GeSSe in Cc (-2% uniaxial strain along [001]) was studied in PET-OMAD-S (machine-learned potential), where its E_strain equals 1.256 meV per atom and its uniaxial stress (tension positive) equals -0.769 GPa.
Ti2SrBaO6 in P4/mmm was studied in LDA+U (remark: doubtful), where its hole effective mass (harmonic mean over directions) equals 1.134 m0.
Within PBEsol, SiGe2N4 in I-42d (-1.5% biaxial strain in the (001) plane, other dimensions held) (remark: without LO-TO splitting) is found to have a maximum zone-center phonon frequency (no LO-TO splitting) of 923 cm^-1.
Within PBE, Ga3AlAs4 in Pm (+3% shear strain between [001] and [100]) is found to have an E_strain of 2.142 meV per atom and a shear stress of 0.955 GPa.